Computed values

| formula | space group | functional | ΔE$_{f}$ [eV per atom] |
|---|---|---|---|
| Pd$_{3}$Sn$_{2}$Sb$_{2}$ | Cm | PBEsol | -0.4 |